Computed values

Compound & Space group & System & Method & Result \\
\hline
Zr4N4Cl3Br & - & sheet & DFT-PBEsol & average electron effective mass 0.32 m_e \\
Nb1 O4 V1 & Cmmm & - & BLYP & magnetic moment per atom 0.30 Bohr magnetons per atom \\